Simulation summary

With r²SCAN, we obtain for W2Rh3Zn [P4/mmm] a density of electronic states g(E) within roughly 0.2 eV on either side of the Fermi level of 0.489 states/eV per atom, a direction-averaged Drude plasma frequency of 6.293 eV, an unscreened plasma energy in the basal plane of 6.655 eV, a Drude plasma energy ħω_p along the c axis of 5.496 eV, a direction-averaged ρλ of 8.411 10⁻¹⁶ Ω m² and an in-plane ρλ product of 7.609 10⁻¹⁶ Ω m². With PBEsol, we obtain for TaVSe5 [P-1] a calculated density of 7.049 g cm⁻³, an average distance from each atom to its closest neighbor of 2.434 Å, a lattice constant a of 5.789 Å, a cell parameter along the b axis of 7.152 Å, a c lattice constant of 7.903 Å and an average distance from the Se site to its first coordination shell of 2.484 Å. Calculations on BaPAs [P21/m] with PBEsol yield a cell volume per atom of 26.1 Å^3/atom. With r²SCAN, we obtain for RbAlBr6 [P1] a lattice constant a of 6.398 Å, a cell parameter along the b axis of 6.846 Å, a c lattice constant of 7.439 Å, a calculated density of 3.116 g cm⁻³, an average distance from each atom to its closest neighbor of 2.491 Å and an average Br nearest-neighbor distance of 2.348 Å. With MACE-MPA-0 (machine-learned potential), we obtain for Pb4Ge3Sn [P3m1] a Hill-averaged shear modulus G_H of 6.20 GPa, a Young's modulus E in the Hill approximation of 17.49 GPa, an elastic modulus C11 of 39.43 GPa, an elastic modulus C12 of 26.95 GPa, an elastic modulus C13 of 28.89 GPa and an elastic modulus C33 of 52.47 GPa. With PBEsol, we obtain for TaNi4Al5 [P4/mmm] a formation enthalpy of -0.59 eV/atom. With evGW0@r2SCAN, we obtain for HgZn3SeTe3 [R3m] (fixed HgZn3STe3 cell) a computed energy gap of 0.87 eV. With r2SCAN+SOC, we obtain for AgSi [Immm] a density of electronic states g(E) within roughly 0.2 eV on either side of the Fermi level of 0.283 states/eV per atom and a mean Fermi velocity ⟨v_F⟩ of 6.940 10⁵ m/s. With PBEsol, we obtain for HfZrO4 [P2/c] an elastic Debye temperature θ_D of 358.7 K. Calculations on HfTiRu2 [Fm-3m] (+2.4% isotropic strain within the (001) plane) with SevenNet-0 (machine-learned potential) yield a lowest zone-center optical phonon frequency (negative if imaginary) of 72.66 1/cm. With HSE06, we obtain for Cs2KIrBr6 [Fm-3m] a cell volume per atom of 36.0 Å^3/atom. With PBEsol, we obtain for Zn7S3Te4 [Imm2] a cell volume per atom of 23.9 Å^3/atom. Calculations on Co3Sn2Ge2 [Immm] with r²SCAN yield a formation enthalpy of 0.17 eV/atom. With r2SCAN+rVV10, we obtain for Y3Pt2Zn [P4/mmm] a density of electronic states g(E) within roughly 0.2 eV on either side of the Fermi level of 0.540 states/eV per atom. Calculations on NaBeP [P63/mmc] with LDA yield a cell volume per atom of 16.3 Å^3/atom. With PBEsol, we obtain for Pb4SnSe2Te3 [R3m] (-1.5% isotropic strain within the (0001) plane) (remark: without LO-TO splitting) a maximum zone-center phonon frequency (no LO-TO splitting) of 143 1/cm.